| formula | space group | system | functional | remark | result |
|---|---|---|---|---|---|
| α-Al2O3 | - | point defect Sb_Al, neutral, 1e20 defects/cm³ | PBEsol (partly with r²SCAN force constants) + T-matrix and Boltzmann transport | the same calculation in r2SCAN missed its lab check | average phonon-defect scattering rate at 2 THz due to force-constant changes only 0.66 ns⁻¹; average phonon-defect scattering rate at 3 THz due to force-constant changes only 3.6 ns⁻¹; average phonon-defect scattering rate at 4 THz due to force-constant changes only 13 ns⁻¹; average phonon-defect scattering rate at 6 THz due to force-constant changes only 140 ns⁻¹; average phonon-defect scattering rate at 8 THz due to force-constant changes only 140 ns⁻¹; average phonon-defect scattering rate at 12 THz due to force-constant changes only 170 ns⁻¹ |
| zinc-blende BP | - | point defect Li_i, charge +1, no free-carrier scattering, 1e20 defects/cm³ | PBEsol (partly with r²SCAN force constants) + T-matrix and Boltzmann transport | the same calculation in r2SCAN missed its lab check on dopants that give free carriers | average phonon-defect scattering rate at 1.5 THz due to force-constant changes only 0.0074 ns⁻¹; average phonon-defect scattering rate at 2 THz due to force-constant changes only 0.024 ns⁻¹; average phonon-defect scattering rate at 3 THz due to force-constant changes only 0.13 ns⁻¹; average phonon-defect scattering rate at 4 THz due to force-constant changes only 0.47 ns⁻¹; average phonon-defect scattering rate at 6 THz due to force-constant changes only 5.3 ns⁻¹; average phonon-defect scattering rate at 8 THz due to force-constant changes only 31 ns⁻¹ |
| beta-Ga2O3 | C2/m | Y on Ga's site, octahedral Ga site, neutral, 1e20 defects/cm³ | HSE06 (partly with r²SCAN force constants) + T-matrix and Boltzmann transport | the same calculation in r2SCAN missed its lab check; the longest shear waves are probably too slow | average phonon-defect scattering rate at 1 THz due to force-constant changes only 0.21 ns⁻¹ |
| GaAs | - | point defect O_i, neutral, 1e20 defects/cm³ | r²SCAN + T-matrix and Boltzmann transport | this method missed its lab check; rough, as an atom is too loosely held to be harmonic; its structure depends on the supercell's size | average phonon-defect scattering rate at 0.5 THz due to force-constant changes only 0.037 ns⁻¹; average phonon-defect scattering rate at 1 THz due to force-constant changes only 85 ns⁻¹; average phonon-defect scattering rate at 1.5 THz due to force-constant changes only 5.3 ns⁻¹; average phonon-defect scattering rate at 2 THz due to force-constant changes only 36 ns⁻¹; average phonon-defect scattering rate at 3 THz due to force-constant changes only 28 ns⁻¹; average phonon-defect scattering rate at 4 THz due to force-constant changes only 4.0 ns⁻¹ |
| 4H-SiC | - | point defect Fe_i, 4H polytype, charge -2, no free-carrier scattering, 1e20 defects/cm³ | HSE06 (partly with r²SCAN force constants) + T-matrix and Boltzmann transport | the same calculation in r2SCAN missed its lab check on dopants that give free carriers; the defect's scattering is probably a little low; from a small supercell, whose images affect the defect strongly | average phonon-defect scattering rate at 2 THz due to force-constant changes only 0.094 ns⁻¹; average phonon-defect scattering rate at 3 THz due to force-constant changes only 0.47 ns⁻¹; average phonon-defect scattering rate at 4 THz due to force-constant changes only 1.4 ns⁻¹; average phonon-defect scattering rate at 6 THz due to force-constant changes only 6.8 ns⁻¹; average phonon-defect scattering rate at 8 THz due to force-constant changes only 50 ns⁻¹; average phonon-defect scattering rate at 12 THz due to force-constant changes only 72 ns⁻¹ |
| wurtzite AlN | P63mc | interstitial B, charge +3, no free-carrier scattering, 1e20 defects/cm³ | HSE06 (partly with r²SCAN force constants) + T-matrix and Boltzmann transport | the same calculation in r2SCAN missed its lab check on dopants that give free carriers; the defect's scattering is probably a little low; from a small supercell, whose images affect the defect strongly | average phonon-defect scattering rate at 2 THz due to force-constant changes only 0.73 ns⁻¹; average phonon-defect scattering rate at 3 THz due to force-constant changes only 5.0 ns⁻¹; average phonon-defect scattering rate at 4 THz due to force-constant changes only 27 ns⁻¹; average phonon-defect scattering rate at 6 THz due to force-constant changes only 190 ns⁻¹; average phonon-defect scattering rate at 8 THz due to force-constant changes only 190 ns⁻¹; average phonon-defect scattering rate at 12 THz due to force-constant changes only 190 ns⁻¹ |
| ZnInGaO4 | R3m | Ti on In's site, ordered model, charge +1, no free-carrier scattering, 1e20 defects/cm³ | r²SCAN + T-matrix and Boltzmann transport | this method missed its lab check on dopants that give free carriers; the defect's scattering is probably a little low; the change in the bonds probably reaches beyond the atoms calculated; the real, disordered material conducts heat much less well | average phonon-defect scattering rate at 0.5 THz due to force-constant changes only 0.0055 ns⁻¹; average phonon-defect scattering rate at 1 THz due to force-constant changes only 0.077 ns⁻¹; average phonon-defect scattering rate at 1.5 THz due to force-constant changes only 0.49 ns⁻¹; average phonon-defect scattering rate at 2 THz due to force-constant changes only 3.0 ns⁻¹; average phonon-defect scattering rate at 3 THz due to force-constant changes only 43 ns⁻¹; average phonon-defect scattering rate at 4 THz due to force-constant changes only 54 ns⁻¹ |
| wurtzite ZnO | P63mc | Fe on Zn's site, charge +1, 5 unpaired electrons, no free-carrier scattering, 1e20 defects/cm³ | PBEsol (partly with r²SCAN force constants) + T-matrix and Boltzmann transport | the same calculation in r2SCAN missed its lab check on dopants that give free carriers; the defect's scattering is probably a little low; leaves out scattering by the defect's spin or reorientation | average phonon-defect scattering rate at 1.5 THz due to force-constant changes only 0.25 ns⁻¹; average phonon-defect scattering rate at 2 THz due to force-constant changes only 0.88 ns⁻¹; average phonon-defect scattering rate at 3 THz due to force-constant changes only 9.1 ns⁻¹; average phonon-defect scattering rate at 4 THz due to force-constant changes only 13 ns⁻¹ |